Computed values

bare Si(100), with buckled dimers (p(2×2)) versus amorphous Si2N2O with 1.7 NH2, 3.4 OH and 3.4 NH per nm², initial uptake of methylsilane with no inhibitor, precursor at 10 Pa / transition-state theory on HSE06-D3(BJ)//r²SCAN+rVV10 (no better than guessing on published processes) (remark: r2SCAN+rVV10 missed its lab check on sticking probabilities; first steps on ideal surfaces, not a film's selectivity; one patch of a glass that a learned potential made; the slab has a lower form; this approach missed its lab check on selectivity; uptake on bare Si may be too low) / log10 of the ratio of the uptake rate on bare Si to that on Si₂N₂O at 400 °C 9.5 / log10 of the ratio of the uptake rate on bare Si to that on Si₂N₂O at 500 °C 8.2